Calculated properties

formula & symmetry & system & functional & remark & energy of formation [eV] \\
\hline
Co3Ni & No. 194 & neutral vacancy on the cobalt sublattice, in the cobalt-rich limit, using a cell of 24 atoms & HSE06 & doubtful: it includes the strain energy of another functional's geometry & 0.51 \\
W3MoS6Se2 & No. 187 & neutral selenium antisite on the sulfur site (site 3 of 3), supercell size: 36 atoms, reference: pure elements & rVV10 & - & 0.55 \\
Sb4Te2Se & C2/m & neutral Te vacancy (site 1 of 2), 42-atom cell, from the pure elements & N12 & doubtful: it includes the strain energy of another functional's geometry & 1.44 \\
NbCuAl & I4mm & neutral H interstitial, 27-atom cell, from the pure elements & optB88-vdW & doubtful: it includes the strain energy of another functional's geometry & 0.21 \\
Zr5N5O2 & No. 12 & neutral vacancy on the zirconium sublattice (next to 5 N and 2 O), supercell size: 36 atoms, reference: pure elements & r2SCAN & - & 7.13 \\
SrTiO3 & No. 167 & neutral vacancy on the titanium sublattice, supercell size: 40 atoms, reference: pure elements & PBEsol & - & 15.21 \\
Cs2AcLaS4 & No. 10 & neutral lanthanum antisite on the actinium site, supercell size: 32 atoms, reference: pure elements & HSE06 & doubtful: it includes the strain energy of another functional's geometry & -0.04 \\
ZrNbCu2Si4 & No. 99 & neutral vacancy on the copper sublattice, supercell size: 32 atoms, reference: pure elements & r2SCAN & - & 1.21 \\
CdGa2SiO6 & No. 164 & neutral vacancy on the gallium sublattice, supercell size: 40 atoms, reference: pure elements & r2SCAN+D3(BJ)-ATM & - & 8.66 \\
Zr2GaN & No. 194 & neutral interstitial gallium, supercell size: 32 atoms, reference: pure elements & HSE06 & doubtful: it includes the strain energy of another functional's geometry & 0.15 \\
V3Mo5 & No. 229 & neutral vacancy on the molybdenum sublattice (next to 2 Mo and 6 V), in the molybdenum-rich limit, using a cell of 32 atoms & HSE06 & doubtful: it includes the strain energy of another functional's geometry & 4.32 \\
YCuAl2 & No. 12 & neutral vacancy on the copper sublattice (site 2 of 2), supercell size: 36 atoms, reference: pure elements & PBEsol & - & 1.06 \\